Calculations on the reaction CCN* → CN* + C* on Al-terminated γ-TiAl(110) with rev-vdW-DF2 yield a r‡(C–C), breaking bond of 2.16 Å, a ν_imag of the transition state (magnitude, slab frozen) of 375 1/cm, a transition-state net Bader charge of the adsorbate of -3.93 e and a zero-point energy correction to the forward activation energy of -0.04 eV. Calculations on the splitting of surface-bound CH2CC into surface-bound CH2 and C2 on the nitrogen-terminated (10-11) face of the epsilon phase of TaN with rev-vdW-DF2 yield a r‡(C–C), breaking bond of 2.32 Å, a ν_imag of the transition state (magnitude, slab frozen) of 211 1/cm, a transition-state net Bader charge of the adsorbate of -1.82 e and a zero-point energy correction to the forward activation energy of -0.08 eV. Calculations on the elementary step C2H4_ad → 2 CH2_ad on Si-terminated Mo3Si(110) with rev-vdW-DF2 yield a r‡(C–C), breaking bond of 2.06 Å, a ν_imag of the transition state (magnitude, slab frozen) of 471 1/cm, a transition-state net Bader charge of the adsorbate of -1.32 e and a zero-point energy correction to the forward activation energy of -0.07 eV. Calculations on CC(O)O(ads) → CO2(ads) + C(ads) on Ru(0001) with rev-vdW-DF2 yield a r‡(C–C), breaking bond of 2.03 Å, a ν_imag of the transition state (magnitude, slab frozen) of 307 1/cm, a transition-state net Bader charge of the adsorbate of -0.91 e and a zero-point energy correction to the forward activation energy of -0.05 eV. With rev-vdW-DF2, we obtain for C2H4* → 2 CH2* on the Si-terminated PtSi(011) surface (b < a < c) a r‡(C–C), breaking bond of 2.93 Å, a ν_imag of the transition state (magnitude, slab frozen) of 282 1/cm, a transition-state net Bader charge of the adsorbate of -1.50 e and a zero-point energy correction to the forward activation energy of -0.18 eV. With rev-vdW-DF2, we obtain for CCN(ads) → CN(ads) + C(ads) on Ir(211) a r‡(C–C), breaking bond of 2.06 Å, a ν_imag of the transition state (magnitude, slab frozen) of 463 1/cm, a transition-state net Bader charge of the adsorbate of -0.89 e and a zero-point energy correction to the forward activation energy of -0.07 eV. With rev-vdW-DF2, we obtain for the reaction CHC* → CH* + C* on Al/Sc-terminated Al3Sc(111) a r‡(C–C), breaking bond of 2.40 Å, a ν_imag of the transition state (magnitude, slab frozen) of 219 1/cm, a transition-state net Bader charge of the adsorbate of -3.81 e and a zero-point energy correction to the forward activation energy of -0.07 eV. Calculations on the decomposition of surface-bound CHCCH to surface-bound CHC and CH on silicon-terminated TaSi2(10-12) with rev-vdW-DF2 (remark: the surface itself rearranges) yield a r‡(C–C), breaking bond of 1.93 Å, a ν_imag of the transition state (magnitude, slab frozen) of 283 1/cm, a transition-state net Bader charge of the adsorbate of -2.83 e and a zero-point energy correction to the forward activation energy of -0.07 eV. Calculations on bond scission in adsorbed C2H2 to give 2 CH* on Ni(111) with rev-vdW-DF2 yield a r‡(C–C), breaking bond of 1.90 Å, a ν_imag of the transition state (magnitude, slab frozen) of 460 1/cm, a transition-state net Bader charge of the adsorbate of -0.70 e and a zero-point energy correction to the forward activation energy of -0.06 eV. Calculations on the reaction CCCCC* → CCC* + C2* on Co/Si-terminated CoSi(100) with rev-vdW-DF2 yield a r‡(C–C), breaking bond of 2.13 Å, a ν_imag of the transition state (magnitude, slab frozen) of 361 1/cm, a transition-state net Bader charge of the adsorbate of -3.82 e and a zero-point energy correction to the forward activation energy of -0.07 eV. With rev-vdW-DF2, we obtain for the reaction CH3CH2C(O)CCHCHC* → CH3CH2CO* + CCHCHC* on Co(0001) a r‡(C–C), breaking bond of 1.90 Å, a ν_imag of the transition state (magnitude, slab frozen) of 257 1/cm, a transition-state net Bader charge of the adsorbate of -1.36 e and a zero-point energy correction to the forward activation energy of -0.04 eV. Calculations on the reaction CCCHO* → HCO* + C2* on Mo(110) with rev-vdW-DF2 yield a r‡(C–C), breaking bond of 2.04 Å, a ν_imag of the transition state (magnitude, slab frozen) of 291 1/cm, a transition-state net Bader charge of the adsorbate of -2.24 e and a zero-point energy correction to the forward activation energy of -0.10 eV.